According to HSE06 on r2SCAN geometries, an In atom (bonded to 5 O; 3.17 Å from the defect) at interstitial H (charge -1; as H on metal; nearest metals Zn at 1.6 Å, Ga at 2.0 Å, Zn at 3.0 Å, Zn at 3.1 Å and In at 3.2 Å) in amorphous InGaZnO4 of low density (5.53 g/cm³) (remark: such values missed their lab check, which had only other elements; a learned potential made the glass; usually not the lowest form at this charge) has a ¹¹⁵In quadrupolar coupling constant C_Q of 172 MHz.